First-principles data

formula  space group  system  theory  distance from the Ir atom to its nearest neighbour, Te (charge 0) [Å]  displacement of the Ir atom from the lattice site (charge 0) [Å]
BiSbTe₃  P2/m  Ir replacing Bi, chemically ordered alloy  DD-RSH-CAM  2.67  0.32